r²SCAN run on chalcopyrite copper gallium disulfide, Sb_S defect, substituted fraction x = 1/16 finished: lattice constant a = 5.348 Å, lattice constant c = 10.67 Å, mean distance from the doped site to its 4 nearest neighbours = 2.518 Å, change in volume per atom = 2.628 %
r²SCAN run on 15R-silicon carbide (R3m, rhombohedral), O_C defect (site 2 of 5), substituted fraction x = 1/35 finished: lattice constant a = 3.079 Å, lattice constant c = 37.80 Å, mean distance from the doped site to its 4 nearest neighbours = 2.005 Å, change in volume per atom = 0.126 %
r²SCAN run on Al4AgNi3 (P4/mmm, tetragonal) finished: lattice constant a = 2.874 Å, lattice constant c = 12.42 Å, density = 6.340 g/cm³, mean distance to the nearest neighbour = 2.515 Å, shortest distance between two atoms = 2.464 Å
r²SCAN run on CuIrCa4 (C2/c, monoclinic) finished: lattice constant a = 9.239 Å, lattice constant b = 13.49 Å, lattice constant c = 6.406 Å